Computed values

trigonal Sn2TaS5Se in P3m1, No. 156, I_S (site 4 of 5), 1 of 20 replaced by PBE+D3(BJ) -> DOS within ~0.4 eV of EF 0.211 states/eV per atom